When ordered Sn0.1Ge0.3Si0.6 (Imm2, No. 44) (+3% biaxial (100) strain at constant perpendicular cell length) is calculated with BEEF-vdW, the lowest optical phonon at the zone centre (negative if imaginary) is 54.36 cm⁻¹.
We ran GFN1-xTB (tight binding) on Ga3AlPAs3 (Pmm2) (+1% biaxial strain in the (001) plane) and found that its volume is 23.3 Å³ per atom.